{"compound": "P21/c monoclinic phase of Hf0.5Zr0.5O2 with Mg dopants on 6.25% of cation sites and W co-dopants on 6.25%", "system": "stress-free, one quasi-random Hf14Zr14Mg2W2O64 cell", "method": "r²SCAN+rVV10", "mean Born dynamical charge of Mg [e]": 2.38, "mean Born dynamical charge of Hf [e]": 5.20, "mean Born dynamical charge of Zr [e]": 5.27, "mean Born dynamical charge of W [e]": 6.84, "mean Born dynamical charge of O [e]": -2.58}